Simulation summary

crystal & space group & system & measured & functional & calculated Eg (direct) [eV] \\
\hline
tetragonal SiS2 & I-42d, tetragonal & - & - & WC & 3.252 \\
palmierite-type Sr3V2O8 & - & +1.5% uniaxial strain along [1-100] & unstrained Sr3V2O8 (rhombohedral, R-3m): optical gap 3.85 eV (fundamental absorption boundary, optical absorption) & MS0 & 4.292 \\